At the DFT-PBE level, the PbAgY(10-10) surface (P-62m, No. 189) (6.5 Å film) shows an average distance from each atom to its closest neighbor of 2.987 Å, a distance between the top and bottom atomic planes of the slab of 5.019 Å and a min. internuclear distance of 2.913 Å.
According to PBE+U, a neutral Sb-site vacancy (V_Sb) in schafarzikite-type NiSb2O4 (28-atom cell) (remark: not the ground state; doubtful: the moment doesn't fit the electron count, so bands are partly filled on this k-mesh) has a M_tot per cell of 5.115 μB and a maximum local spin moment of 1.526 μB.
At the DFT-r2SCAN level, the (11-20) surface of NiAuCu2In2 (P3m1) (4.4 Å film) shows a density of states within about 0.2 eV of the Fermi energy of 0.429 states/eV per atom.
At the r²SCAN+D3(BJ) level, MgSn2O3 (Cmme) shows an E_form of -1.73 eV atom⁻¹.
According to DFT-r2SCAN, Au2Cs2I5Cl (I4mm, No. 107) (remark: doubtful: it includes the strain energy of another functional's geometry) has an E_form of -1.02 eV atom⁻¹.
At the DFT-PBE level, a neutral B interstitial defect (B_i) in MoW2N3 (P-6m2, No. 187) (under +2% of biaxial strain in the (0001) plane, 24-atom cell, from the pure elements) (remark: doubtful: it includes the strain energy of another functional's geometry) shows a formation energy of 1.71 eV.
At the DFT-r2SCAN level, In2PO5 (P-1, No. 2) shows an E_form of -2.14 eV atom⁻¹.
According to AM05, V2CaAs2 (P-3m1, No. 164) has a density of states within about 0.2 eV of the Fermi energy of 0.489 states/eV per atom.
At the SevenNet-l3i5 (machine-learned potential) level, a neutral N-site vacancy (V_N) (next to 1 Ge and 3 Si) in GeSi2N4 (Imma, No. 74) (28-atom cell, from the pure elements) shows a formation energy of 3.35 eV.
According to DFT-HSE06, the rocksalt ScN(001) surface (Fm-3m, No. 225) (13.6 Å film) has a calculated E_gap of 0.98 eV. When bulk ScN (Fm-3m) is measured, the band gap is 0.9 eV.
According to DFT-PBE, As on the Sn site (As_Sn) in SnHgMg6 (P4/mmm, No. 123) (1 in 4) has a substitutional energy of -0.27 eV.
At the DFT (LDA) level, a neutral Sc-on-In antisite (Sc_In) in InScYN3 (P3m1, No. 156) (24-atom cell) shows a calculated largest gap near E_F of 0.881 eV and a calculated energy separation between the highest filled and lowest empty states of 0.881 eV.